According to DFT (PBEsol), Cd5SSe2Te2 (R3m) (remark: without LO-TO splitting) has a maximum zone-center phonon frequency (no LO-TO splitting) of 204 1/cm.

At the DFT (PBEsol) level, HgInAsSe (R3m) (remark: without LO-TO splitting) shows a maximum zone-center phonon frequency (no LO-TO splitting) of 215 1/cm.

At the PBE0 level, MgCd2HgTe4 (Pm) (at 6 GPa) (remark: without LO-TO splitting) shows a maximum zone-center phonon frequency (no LO-TO splitting) of 300 1/cm.

At the r2SCAN meta-GGA level, ordered In0.8Ga0.2Sb (R3m) (remark: without LO-TO splitting) shows a maximum zone-center phonon frequency (no LO-TO splitting) of 205 1/cm.

At the AM05 level, MgSe2 (R-3m) (+2.4% biaxial strain in the (0001) plane) (remark: without LO-TO splitting) shows a maximum zone-center phonon frequency (no LO-TO splitting) of 273 1/cm.

At the r2SCAN meta-GGA level, Mn2PtB2 (Cmmm) (remark: without LO-TO splitting) shows a maximum zone-center phonon frequency (no LO-TO splitting) of 812 1/cm.

According to HSE06 hybrid DFT, RbAlC2O6 (R-3) (remark: without LO-TO splitting) has a maximum zone-center phonon frequency (no LO-TO splitting) of 1490 1/cm.

According to PET-OMAD-S (machine-learned potential), Ni2B (I4/mcm) (+2.4% strain along the [001] axis, no transverse cell relaxation) (remark: without LO-TO splitting) has a maximum zone-center phonon frequency (no LO-TO splitting) of 476 1/cm.